First-principles data

When Tl2ScInCl6 in Fm-3m is calculated with r2SCAN, the mass density is 4.07 g cm⁻³ and the cohesive energy per atom is 3.44 eV/atom.
When orthorhombic K2Au2S3 in No. 63 is calculated with r²SCAN+rVV10, the formation energy is -0.71 eV/atom.